Simulation summary

Na2BeSiSe4 (I-4); r2SCAN, averaged at 300 K, over all directions; average hole effective mass: 0.68 m₀
MnPtSi(101) surface (Pnma); r2SCAN; work function φ: 4.3 eV
CaFeGeSb2(PO4)6 (R3); r2SCAN+U; ΔHf: -2.3 eV/atom
Na2Ti4O9 (P21/m); r2SCAN+rVV10; atomic volume: 13 Å3/atom
pseudobrookite-type MgTi2O5(100) surface; r2SCAN; surface energy per unit area: 1.0 J m⁻²
CdZn3In2Al2As4S4 (P1); G0W0@r2SCAN (with r2SCAN's spin-orbit coupling added); minimum vertical band gap from one-shot GW with spin-orbit coupling: 1.95 eV; theoretical Eg,dir − Eg (G0W0+SOC): 0.02 eV
anatase-type ZrO2(100) surface (I41/amd); PBEsol; surface energy per unit area: 1.0 J m⁻² [observed: ZrO2 (amorphous): mean surface energy = 0.7 J/m² (surface enthalpy, derived from experimental data)]
Na2Mo4O13 (P-1); r2SCAN; atomic volume: 14 Å3/atom
Ni2PdIrO8 (Cmm2), (010) surface; r2SCAN; surface energy per unit area: 0.9 J m⁻²
spinel CdSc2Se4; r2SCAN+rVV10; magnetic moment per atom: 0.0 Bohr magnetons per atom
Na3Al13Te20(02-21) surface (R3); r2SCAN+rVV10; surface energy per unit area: 0.4 J m⁻²
RuPSe (P21/c); HSE06; theoretical VBM–CBM gap: 2.0 eV
Cs3Y2I9 (C2/c); r2SCAN+U, at the ground state's structure; estimated EC − E_5d(Ce³⁺): 0.60 eV
Ba2Hf6N9 (P-31m); r2SCAN; elastic shear modulus: 93 GPa; E: 233 GPa
Ta3NbNi2(100) surface (Fd-3m), non-spin-polarized; r2SCAN; surface energy per unit area: 2.5 J m⁻²
GdIn3Ga8F36 (P-3); r2SCAN (remark: the magnetic order is undecided); largest site-resolved magnetic moment: 6.83 μB; saturation magnetization: 0.13 T; min(E_non-FM) − EFM: 0.0 meV per magnetic atom